crystal, space group, system, method, mean atomic volume [Å^3/atom]
monoclinic Ni2PtIrSi4, "Pm, No. 6", +1% uniaxial deformation along [001], DFT (PBEsol), 13.3